Computed values

trigonal Zn<sub>2</sub>Cd<sub>2</sub>S<sub>3</sub>Se [P3m1] / DFT (PBE) (remark: doubtful) / low-frequency dielectric constant: 10.6
tetragonal TaScBa<sub>2</sub>O<sub>6</sub> [P4/mmm], (001) biaxial strain, ε<sub>∥</sub> = -3.6%, ε<sub>⊥</sub> = 0 / r2SCAN meta-GGA / low-frequency dielectric constant: 42.0
3C-carborundum, uniaxial strain ∥ [001]: -2.4% / DFT (PBEsol) / low-frequency dielectric constant: 10.4; vs experiment: unstrained SiC (zincblende, F-43m): static permittivity 9.72 (low frequency)
zircon-type scandium(III) phosphate [I4<sub>1</sub>/amd], uniaxial strain ∥ [110]: +0.75% / DFT (PBEsol) / low-frequency dielectric constant: 11.4
orthorhombic ZnMgO<sub>2</sub> [Pmc2<sub>1</sub>], uniaxial strain ∥ [100]: +1% / DFT (PBEsol) / low-frequency dielectric constant: 7.6
rhombohedral AlGaP<sub>2</sub> [R3m] / DFT (PBEsol) / low-frequency dielectric constant: 11.6
ZnSnCl6 [R-3] / DFT (PBE) / low-frequency dielectric constant: 23.7
tetragonal Y<sub>2</sub>O<sub>2</sub>Te (yttrium oxytelluride) [I4/mmm], -1% (001) biaxial strain / DFT (PBEsol) / low-frequency dielectric constant: 20.9
trigonal AlGaN<sub>2</sub> [P3m1], (0001) biaxial strain, ε<sub>∥</sub> = +2%, ε<sub>⊥</sub> = 0 / DFT (PBE) / low-frequency dielectric constant: 10.4
Mg2SnSe3 [Immm] / DFT (PBEsol) (remark: doubtful) / low-frequency dielectric constant: 47.2
trigonal GaInP<sub>2</sub> [P3m1], -1.2% (0001) biaxial strain / DFT (PBEsol) (remark: doubtful) / low-frequency dielectric constant: 13.1
HfSiC2 [P63mc], +1.5% biaxial strain in the (10-10) plane, other dimensions held / r2SCAN meta-GGA / low-frequency dielectric constant: 17.0